Task: estimate the r2SCAN+rVV10 result for the reaction H(g) → H(surface) on Si(110), with one H on each top Si atom, after adsorbing 3.2 H per nm² (1.25 nm² cell) (remark: this method missed its lab check on metals; a rebuilt layer, which a real surface needn't reach).
Answer: mean energy change of the reaction on going from zero to this coverage -2.25 eV